Simulation summary

Compound	Symmetry	System	Method	Result
tetragonal NbTeF2	P4/mmm	biaxially strained by +2.4% in the (001) plane	MACE-MPA-0 (machine-learned potential)	ΔE vs. the undeformed cell 16.49 meV/atom; avg. in-plane stress (+ = tension) 4.493 GPa
Os2P2NCl	Pc	-2.25% uniaxial strain along [010], other dimensions held	SevenNet-l3i5 (machine-learned potential)	ΔE vs. the undeformed cell 5.990 meV/atom; uniaxial stress σ (positive in tension) -6.107 GPa